First-principles data

H_i in a-In-Ga-Zn-O (In:Ga:Zn = 2:3:1) (174-atom sample no. 6) was studied in HISS (remark: a learned potential made the glass; the activation energy is too high, to judge by measurements), where its effective long-range hopping barrier with the deepest site as energy zero, charge +1 equals 1.46 eV. Within r²SCAN, interstitial H in amorphous InGaZnO4 (cooled at 3 K/ps) (168-atom sample no. 2) (remark: a learned potential made the glass; the activation energy is too high, to judge by measurements) is found to have an effective long-range hopping barrier with the deepest site as energy zero, charge +1 of 1.32 eV. H_i in a-In-Ga-Zn-O (In:Ga:Zn = 4:1:1) (174-atom sample no. 2) was studied in HSE06 (relaxed in HSE06) (remark: a learned potential made the glass; the activation energy is too high, to judge by measurements), where its effective long-range hopping barrier with the deepest site as energy zero, charge +1 equals 1.29 eV. amorphous indium gallium oxide (In:Ga = 2:1 in atomic ratio) with interstitial hydrogen (180-atom sample no. 8) was studied in HSE (remark: a learned potential made the glass; the activation energy is too high, to judge by measurements), where its effective long-range hopping barrier with the deepest site as energy zero, charge +1 equals 1.46 eV. H_i in a-In-Ga-Zn-O (In:Ga:Zn = 1:3:2) (mean over samples) was studied in HSE06 (relaxed in HSE06) (remark: a learned potential made the glass; the activation energy is too high, to judge by measurements), where its effective long-range hopping barrier with the deepest site as energy zero, charge +1 equals 1.37 eV. Within r²SCAN, oxygen vacancy in amorphous indium–gallium–zinc oxide (In:Ga:Zn atomic ratio 2:1:2) (161-atom sample no. 5) (remark: a learned potential made the glass; not checked against measurements; corrected for the glass's own relaxation) is found to have an effective long-range hopping barrier with the deepest site as energy zero, charge +2 of 1.52 eV. H_i in a-In-Ga-Zn-O (In:Ga:Zn = 3:1:1) (168-atom sample no. 6) was studied in HISS (remark: a learned potential made the glass; the activation energy is too high, to judge by measurements), where its effective long-range hopping barrier with the deepest site as energy zero, charge +1 equals 1.38 eV. Within r²SCAN, V_O defect in amorphous In-Ga oxide, In/Ga = 1/5 (180-atom sample no. 6) (remark: a learned potential made the glass; not checked against measurements; corrected for the glass's own relaxation) is found to have an effective long-range hopping barrier with the deepest site as energy zero, charge +2 of 1.95 eV. amorphous indium gallium oxide (In:Ga = 1:1 in atomic ratio) with interstitial hydrogen (180-atom sample no. 5) was studied in HSE06 (relaxed in HSE06) (remark: a learned potential made the glass; the activation energy is too high, to judge by measurements), where its effective long-range hopping barrier with the deepest site as energy zero, charge +1 equals 1.46 eV. Within r²SCAN, amorphous gallium zinc oxide (Ga:Zn = 1:5 in atomic ratio) with interstitial hydrogen (150-atom sample no. 6) (remark: a learned potential made the glass; the activation energy is too high, to judge by measurements) is found to have an effective long-range hopping barrier with the deepest site as energy zero, charge +1 of 1.32 eV. Within HSE06 (relaxed in HSE06), amorphous indium zinc oxide (In:Zn = 2:1 in atomic ratio) with interstitial hydrogen (168-atom sample no. 2) (remark: a learned potential made the glass; the activation energy is too high, to judge by measurements) is found to have an effective long-range hopping barrier with the deepest site as energy zero, charge +1 of 1.36 eV. H_i in a-In-Ga-Zn-O (In:Ga:Zn = 1:2:1) (171-atom sample no. 8) was studied in HSE (remark: a learned potential made the glass; the activation energy is too high, to judge by measurements), where its effective long-range hopping barrier with the deepest site as energy zero, charge +1 equals 1.70 eV. Within DD-PBE0, amorphous indium gallium oxide (In:Ga = 3:1 in atomic ratio) with interstitial hydrogen (180-atom sample no. 4) (remark: a learned potential made the glass; the activation energy is too high, to judge by measurements) is found to have an effective long-range hopping barrier with the deepest site as energy zero, charge +1 of 1.15 eV.